Task: estimate the DFT-r2SCAN result for Cd2SPo [#122].
Answer: average electron effective mass 0.05 mₑ

Task: estimate the SevenNet-l3i5 (machine-learned potential) result for the C_{As} defect (next to 3 As and 1 Fe) in FeAs4 [#12] (sublattice concentration 1/24).
Answer: substitutional energy 2.79 eV

Q: What does mBEEF give for the Ag_{Bi} defect (site 2 of 3) in nevskite (BiSe) [#164] (sublattice concentration 1/18) (remark: doubtful: it includes the strain energy of another functional's geometry)?
A: The substitutional energy is 0.77 eV.

Task: estimate the DFT-r2SCAN result for the (110) surface of TiPt [P4/mmm] (5.9 Å film).
Answer: electronic DOS in a window of about ±0.2 eV centered on the Fermi energy 1.495 states/eV per atom

Q: What does DFT-r2SCAN give for MnFeVGeN [#69]?
A: The magnetic moment is 0.95 μ_B/atom.

Q: What does vdW-DF2 give for the (101) surface of Y3RuAu2 [P4/mmm] (9.9 Å film) (remark: doubtful: it includes the strain energy of another functional's geometry)?
A: The surface energy γ is 1.13 J m⁻².

Task: estimate the AM05 result for As substituting for V in L10 VIr [P4/mmm] (1 in 16).
Answer: electronic DOS in a window of about ±0.4 eV centered on the Fermi energy 0.974 states/eV per atom

Task: estimate the BEEF-vdW result for the Ta_{Co} defect in hcp Co (sublattice concentration 1/36) (remark: doubtful: it includes the strain energy of another functional's geometry).
Answer: substitutional energy 0.08 eV

Task: estimate the DFT-HSE06 result for the neutral Si_{Se} defect in a sheet of Si2Se (24-atom supercell).
Answer: thickness d from the bottommost to the topmost atom 7.147 Å, mean outward NN displacement Δr around the defect -0.074 Å and largest displacement of a host atom 0.618 Å

Task: estimate the DFT-PBEsol result for Al2ScSi2 (11-20) [#164] (10.3 Å thick film).
Answer: work function Φ 4.25 eV

Task: estimate the r2SCAN+rVV10 result for a neutral As-on-Si antisite (site 1 of 2) in Y8Si5As [I-4] (28-atom cell).
Answer: electronic DOS in a window of about ±0.4 eV centered on the Fermi energy 0.617 states/eV per atom

Task: estimate the DFT-HSE06 result for ZnHgBe2Se4 (010) [#8] (9.7 Å thick film).
Answer: calculated direct gap Eg,dir 2.572 eV